Computed values

Ga2AlAs3 in P3m1 (+2% uniaxial strain along [11-20]) was studied in MACE-MPA-0 (machine-learned potential) (remark: without LO-TO splitting), where its ω_max(Γ) equals 331 cm^-1.